With DFT-r2SCAN, we obtain for a Ga atom (bonded to 5 O; to 4 O without the defect; 2.60 Å from the defect) at interstitial H (charge +1; as a hydroxyl; nearest metals Ga at 2.5 Å, In at 2.6 Å, Ga at 2.6 Å, In at 2.7 Å and In at 2.9 Å) in indium gallium oxide (amorphous, 1 In per 2 Ga) (remark: such values missed their lab check; a learned potential made the glass) a quadrupole coupling C_Q of ⁷¹Ga of 17.7 MHz and a field-gradient asymmetry η of 0.80.
Calculations on a shorted ferroelectric capacitor with P4mm PbZr$_{0.5}$Ti$_{0.5}$O$_3$(001) meeting the terminal Rh plane of RhAl(001) at both interfaces (17 cation planes thick, ending in PbO, ordered alloy, CsCl-type RhAl strained to fit the film, abrupt single-domain model, planes counted from the interface that the polarization points away from) with r²SCAN+rVV10 (remark: not checked against measurements; the electrode is strained by up to 5.2%) yield an out-of-plane polar cation-anion offset in cation plane 13 of 0.47 Å, an out-of-plane polar cation-anion offset in cation plane 14 of 0.35 Å, an out-of-plane polar cation-anion offset in cation plane 15 of 0.45 Å, an out-of-plane polar cation-anion offset in cation plane 16 of 0.37 Å and an out-of-plane polar cation-anion offset in cation plane 17 of 0.26 Å.
Calculations on the aqueous cleavage of the Hf-O bond of Hf(OSiH3)2(OH)-OSiH3 (a cluster model of a silicate of Hf) by HCl (3 further explicit waters, etchant at 1 mol/L, its parts already together, a path on which the metal first binds the new group) with PBE0-D3(BJ)/SMD//B3LYP-D4 (remark: this method missed its lab check; the change with temperature is unreliable; the metal has fewer neighbors than in many solids, so may react far more easily than its film; the metal may hold too few waters; ωB97M-V's barriers on metals are below measured ones; forms with a further bridge, which can be much lower, were left out) yield a log10 of the Eyring rate per bond in s⁻¹ (80 °C, 1 mol/L of preassociated etchant) of 1.6.
With dielectric-dependent r²SCAN hybrid on r²SCAN geometries, we obtain for P on Si's site at the C core of the Frank partial of vacancy type in SiC in P6$_3$mc (4H polytype, b = 1/4[0001], line direction ⟨11-20⟩, fault plane (0001), lowest-energy core found, one defect every 12.3 Å along the line) (remark: the same calculation in r2SCAN missed its lab check in Si) a binding energy to the dislocation (positive if they attract, charge +1) of 0.64 eV.
With r²SCAN+rVV10, we obtain for a free-standing (-111) film of 6 cation layers cut from monoclinic (P21/c) Hf0.5Zr0.5O2 (Hf and Zr in alternate planes, bare, doped with 2 Lu for Hf and 1 O vacancy per 44 Å² cell, dopants in the middle layers) (remark: not checked against measurements) a mean effective coordination number of Lu of 6.35, a mean bond length of Lu of 2.206 Å, a mean Bader charge of Lu of 2.12 e, a shortest distance from Lu to Lu of 4.03 Å, a shortest distance from Lu to O vacancy of 2.22 Å and a mean change in the bond vectors far from the dopants of 0.07 Å.
Calculations on a SnS-type PbSnSSe monolayer with Sn and S on top and Pb and Se on the bottom (displacement switched to the zigzag direction, polar lattice kept) with DFT-r2SCAN (remark: not checked against measurements) yield an energy relative to the polar form of 87.32 meV per 4-atom cell.
With HSE06 on r²SCAN geometries, we obtain for a Ga atom (bonded to 4 O; 3.58 Å from the defect) at an O vacancy holding two H (charge 0; as two H on metals; the missing O was bonded to 1 Ga and 3 Zn; nearest metals Zn at 1.9 Å, Zn at 2.0 Å, Zn at 2.5 Å, Ga at 3.2 Å and Zn at 3.3 Å) in amorphous In-Ga-Zn oxide (In:Ga:Zn = 2:1:3) (remark: such values missed their lab check; a learned potential made the glass) a quadrupole coupling C_Q of ⁷¹Ga of 14.7 MHz.
With rev-vdW-DF2, we obtain for SiH$_3$SiH$_2$SiH$_2$ on the Si-terminated RhSi(011) surface (MnP type, axes b < a < c) with a precoverage of 8.8 Cl per nm² (surface cell area 1.58 nm²) (remark: this method missed its lab check on clean surfaces) a formation energy (against SiH4(g) and H2(g)) of -1.69 eV and a change in adsorption energy from the clean surface (positive if weaker) of 0.16 eV.
With rev-vdW-DF2, we obtain for the band of the O-H stretch of OH bonded to Ru (one mode per cell) at the reacting site after the step O-Ru(C5H5)* + H2O + H2O → O-Ru(OH)* + CpH + H2O (earlier: RuCp2 binds at O-H and loses Cp as CpH) on α-cristobalite SiO$_2$(101) surface with 4.9 single silanol groups per nm² (cell area 1.6 nm²) (remark: the product may have lower forms) a mean length of the stretching bonds of 0.972 Å.
Calculations on Ru on Al's site in alpha-Al2O3 in R-3c (charge -2, spin 1/2, about C1 symmetry, nucleus: O with 4 Al at 1.79 to 2.09 Å, 4.31 Å from the atom with the most spin) with DD-PBE0 on HSE06 geometries (remark: this charge is never the stable one) yield an isotropic ¹⁷O hyperfine coupling a of -4.40 MHz, an axial ¹⁷O hyperfine coupling b (A∥ = a + 2b) of -0.40 MHz, a quadrupole coupling eQVzz/h of ¹⁷O of -2.28 MHz and a net spin on the atom (in its Voronoi cell) of 0.003 electrons.
Calculations on a Ga atom (with a share of the trapped electrons; neighbours O at 1.86, 1.88 and 2.12 Å; nearest metal Ga at 2.37 Å; 1.75 Å from the defect) at an O vacancy with one H 3.0 Å away (charge -1; as H on metal; the missing O was bonded to 3 Ga; the metals nearest to the vacant site are Ga at 1.0 Å, Ga at 1.8 Å, Ga at 2.5 Å, Ga at 3.0 Å and Ga at 3.2 Å) in amorphous Ga$_2$O$_3$ (a-Ga$_2$O$_3$) with HSE06 on r²SCAN geometries (remark: such values missed their lab check; a learned potential made the glass; metals trap two of the electrons; includes a lasting rearrangement of the glass) yield a quadrupole coupling C_Q of ⁷¹Ga of -35.1 MHz and a field-gradient asymmetry η of 0.88.
With DFT-r2SCAN, we obtain for the 24 In atoms in amorphous In-Zn oxide (In:Zn = 1:2) (defect-free, quenched sample 6) (remark: not checked against measurements; a learned potential made the glass) a mean initial-state In 1s binding-energy shift (of the 15 bonded to 5 O, relative to the mean of all) of 0.05 eV and a mean initial-state In 1s binding-energy shift (of the 9 bonded to 6 O, relative to the mean of all) of -0.08 eV.
With r²SCAN on HSE06 geometries, we obtain for a Rh-on-Hf substitution in monoclinic HfO$_2$ in P2$_1$/c (charge +1, spin 1, about C1 symmetry, nucleus: O with 1 Rh at 2.14 Å and 3 Hf at 2.17 to 2.37 Å, 2.14 Å from the atom with the most spin) (remark: in a test radical the isotropic part was over 25% off the all-electron value) an isotropic ¹⁷O hyperfine coupling a of -3.74 MHz and an axial ¹⁷O hyperfine coupling b (A∥ = a + 2b) of -3.68 MHz.
With HSE06 ΔSCF on r²SCAN geometries, we obtain for an O atom (of a hydroxyl; neighbours Ga at 2.01 Å (which has 5 O), Zn at 2.02 Å (5 O), Ga at 2.21 Å (5 O); H at 0.976 Å; 0.98 Å from the defect) at two interstitial H from a split H2 (charge 0; as one H on metal and a hydroxyl; the metals nearest to either H are Zn at 1.6 Å, Ga at 2.4 Å, Zn at 2.5 Å, Ga at 2.6 Å and Zn at 2.7 Å) in a-InGaZnO$_4$ (low density, 5.53 g/cc) (remark: a learned potential made the glass) a core-level O 1s binding-energy shift (relative to its element's mean in the defect-free film) of 1.40 eV.
Calculations on an O atom (bonded to 4 In; 2.78 Å from the defect) at two interstitial H from a split H2 (charge 0; as one H on metal and a hydroxyl; the metals nearest to either H are In at 1.9 Å, In at 2.0 Å, In at 2.5 Å, In at 2.6 Å and In at 2.7 Å) in a-In–Ga–Zn–O with cation ratio In:Ga:Zn = 10:1:1 with DFT-r2SCAN (remark: such values missed their lab check; a learned potential made the glass) yield a quadrupole coupling C_Q of ¹⁷O of 2.03 MHz and a field-gradient asymmetry η of 0.59.
Calculations on [TiCl$_2$(OH)$_2$(H$_2$O)$_2$]⁻ in aqueous solution (distorted O$_h$, 2S+1 = 2) with B3LYP-D4/C-PCM with no outer waters yield a O-H bond length of the most positive H of 0.971 Å, a zero-point energy of 195.9 kJ/mol and a coordination number of Ti of 6.
Calculations on Mg/Zr co-substituted wurtzite Al$_{0.75}$Sc$_{0.25}$N with cation-site fractions of 2.08% Mg and 2.08% Zr (zero stress, one Al$_{34}$Sc$_{12}$ZrMgN$_{48}$ SQS supercell, coherent switching path through the planar layered-hexagonal structure) with HSE06 on r²SCAN+rVV10 geometries yield a computed band gap (at the transition state) of 3.13 eV.
With ωB97M-V//r²SCAN+rVV10, we obtain for the etch reaction FeF3(s) + 3 Hacac(g) → Fe(acac)3(g) + 3 HF(g) of bulk FeF3 in R-3c (remark: only r2SCAN+rVV10 has a lab check's verdict; another spin state is close in energy) an overall reaction energy per atom removed of 1.53 eV.
With DFT-HSE06, we obtain for interstitial O near the interface of amorphous SiO2 on amorphous InGaZnO4 (model 2) (4.0 Å into the amorphous InGaZnO4 from interface 2, bonded to 2 In + 1 Zn at charge +2, bonded to 2 In + 1 Zn at charge -2) (remark: one site in one model; the defect moves or rebonds away from this site; not converged with the cell's size; its depth differs with its charge; this method missed its lab check) an effective correlation energy U (charge 0) of 1.08 eV and an effective correlation energy U (charge -1) of -0.79 eV.
With DFT-PBEsol, we obtain for Zr-site co-substituted SrZrO$_3$ perovskite (1 Al + 1 Ta, 8-f.u. cell) (stress-free P$\bar{1}$ structure, most stable ordering found, pseudocubic frame with a ≤ b ≤ c) (remark: the same calculation in r2SCAN+rVV10 missed its lab check) a soft-mode frequency along a of 58 cm-1, a soft-mode frequency along b of 58 cm-1, a soft-mode frequency along c of 58 cm-1, a soft-mode share of the ionic permittivity along a of 0.21, a soft-mode share of the ionic permittivity along b of 0.39 and a soft-mode share of the ionic permittivity along c of 0.29.
Calculations on a defect pair of a P-on-Si substitution and a P-on-Si substitution in zircon-type HfSiO$_4$ (charge -1, spin 1/2, about C1 symmetry, nucleus: P with 3 O at 1.55 to 1.58 Å and 1 P at 2.23 Å, part of the defect, 2.23 Å from the atom with the most spin) with r²SCAN on HSE06 geometries (remark: this charge is never the stable one) yield a net spin on the atom (in its Voronoi cell) of 0.068 electrons.
Calculations on the third transition state in the aqueous cleavage of the Si-O bond of Si((CH2)3NH2)(OH)2-OSiH3 (a cluster model of a low-k film or a silane's monolayer) by acid hydrolysis with H3O⁺ (3 further explicit waters, etchant at 1 mol/L, associative path; at this point: Si-O breaks and H transfer) with ωB97M-V/SMD//B3LYP-D4 yield a Si-O Wiberg bond order (bond to the leaving group) of 0.41, an intrinsic atomic orbital charge on the central Si of 1.75 e and an intrinsic atomic orbital charge on the leaving O of -0.93 e.
Calculations on interstitial H near the interface of SiO2 on Si(111) (3.4 Å into the amorphous SiO2 from interface 1, bonded to 1 O at charge +1, bonded to 1 Si at charge -1, Fermi level at the VBM of Si, against H2 molecules) with DFT-HSE06 (remark: one site in one model; not checked against measurements) yield a formation energy (charge +1) of 0.43 eV.
With rev-vdW-DF2, we obtain for the sublimation Al2(C6H14NO)2(Me)4(s) → Al2(C6H14NO)2(Me)4(g) (C6H14NO has SMILES CC(C)N([O-])C(C)C) (molecular crystal, space group P$\bar{1}$, Z = 1 in the primitive cell) (remark: this method missed its lab check on differences between like compounds; this functional's sublimation energies depend on the pseudopotentials) a static sublimation energy (no vibrations) of 132.8 kJ/mol, a sublimation enthalpy at 298 K of 130.2 kJ/mol, an energy to separate the crystal into unrelaxed molecules of 134.4 kJ/mol and an energy change of a free molecule on relaxing from its shape in the crystal of -1.6 kJ/mol.
Calculations on the reaction 3 Hf(N(CH3)2)4(g) + 5 (CH3)2NNH2(g) → Hf3N4(s) + 17 CH3NCH2(g) + 12 H2(g) + NH3(g) with r²SCAN+rVV10//rev-vdW-DF2 (remark: this method missed its lab check, putting depositions too far uphill) yield an electronic reaction energy of 11.57 eV, a reaction free energy with each gas at 1 bar (200 °C) of -6.55 eV, a reaction free energy with each gas at 1 bar (300 °C) of -9.55 eV and a reaction free energy with each gas at 1 bar (400 °C) of -12.58 eV.
Calculations on Al diffusion via vacancies in Ru$_2$Al$_3$ in I4/mmm (self-diffusion, rich conditions limited only by precipitation of the pure elements or spontaneous vacancies, not by secondary compounds) with DFT-r2SCAN (remark: this method missed its lab check; an upper bound; diffusion in real samples may be far faster) yield an activation energy of diffusion with equilibrium vacancies (Ru-rich) of 2.90 eV and an activation energy of diffusion with equilibrium vacancies (Al-rich) of 4.18 eV.
With optB86b-vdW on r²SCAN geometries, we obtain for vacancy-mediated Mg diffusion in ZrN in Fm$\bar{3}$m (substituting for Zr, as a complex with a vacant Zr site) (remark: the same calculation in r2SCAN missed its lab check) an activation energy of diffusion at a fixed vacancy concentration of 4.13 eV.
With transition-state theory with Eckart tunneling on ωB97M-V//ωB97X-D3(BJ), we obtain for the gas-phase protolysis Ti(OH)F3 + H2O → Ti(OH)2F2 + HF (remark: this method missed its lab check on rates) a log10 of the reaction probability per collision (100 °C, high-pressure limit) of -10.0, a log10 of the reaction probability per collision (200 °C, high-pressure limit) of -8.9, a log10 of the reaction probability per collision (300 °C, high-pressure limit) of -8.2 and a log10 of the reaction probability per collision (400 °C, high-pressure limit) of -7.7.
Calculations on a Zn-on-B substitution in BN in F$\bar{4}$3m (overall spin moment 1 μB when the defect charge is 0, 0 μB when it is -1) with DFT-r2SCAN (remark: this method missed its lab check) yield a transition level above valence band (0/-1) of 0.61 eV and a transition level below conduction band (0/-1) of 4.38 eV.
With spin-polarized r²SCAN+rVV10 on geometries relaxed without spin, we obtain for polar o-phase (Pca21) Hf$_{0.5}$Zr$_{0.5}$O$_2$(001) with RuAl(110) top and bottom contacts shorted together (8 cation planes thick, ordered alloy, CsCl-type RuAl strained to fit the film, abrupt single-domain model, polarization counted from cubic fluorite, with 1/2 O removed and 1/2 N added for each outermost cation at its top interface, polarized away from the top interface) (remark: not checked against measurements; includes any change in the interface's reconstruction) an energy change from the stoichiometric interface (relative to O2 and N2 at 0 K, uncorrected) of 2.49 eV per O replaced.
Calculations on an Os-on-Si substitution in IrSi in Pnma with RPBE on r²SCAN geometries (remark: not checked against measurements) yield a solution energy (against bulk Os and bulk Si) of 3.59 eV.
With DD-r²SCAN, we obtain for a P-on-S substitution in sphalerite (ZnS) (overall spin moment 1 μB when the defect charge is 0, 0 μB when it is -1) (remark: such barriers missed their lab check, and real ones can be far lower) a classical capture barrier from the configuration-coordinate curves (electron capture at charge 0) of 1.65 eV and a Marcus capture barrier (hole capture at charge -1) of 0.15 eV.